Crystal	Case	Functional	Length of the P–H bond [angstrom]
gaseous phosphine (PH3)	P atom (bonded to 3 H), isolated gas-phase molecule	r²SCAN+rVV10	1.42